We ran PBEsol on Mg4CoO5 (R-3m, No. 166) and found that its density of states within about 0.4 eV of the Fermi level is 0.236 states/eV per atom, its spin polarisation near the Fermi level is -99.44 % and its largest spin moment on one atom is 2.556 μB.
When W2MoSi6 (C222, No. 21) is calculated with PBE, the volume is 13.6 Å³/atom.